First-principles data

Crystal  Symmetry  Case  Theory  Remark  Result
CaCdHg6S8  P-42m  at 2 GPa  DFT-PBEsol  -  cell volume per atom 24.8 Å³/atom
rhombohedral Cd4ZnSe4Te  R3m  ε_[0001] = -1%, uniaxial  DFT-PBE  -  lattice constant a 4.388 angstrom; c-axis lattice parameter 53.33 angstrom; crystal density 5.369 g/cm^3; mean nearest-neighbour distance 2.638 angstrom; d_min(Cd–first shell) 2.662 angstrom; longest Cd bond length in the first coordination shell 2.837 angstrom
orthorhombic VNiCu  Imm2  -  PET-OMat-S (machine-learned potential)  without LO-TO splitting  highest phonon wavenumber at q = 0 (without LO–TO splitting) 273 1/cm
monoclinic Sc2In2GaN5  Cm  -  DFT-PBEsol  -  calculated bandgap 1.68 eV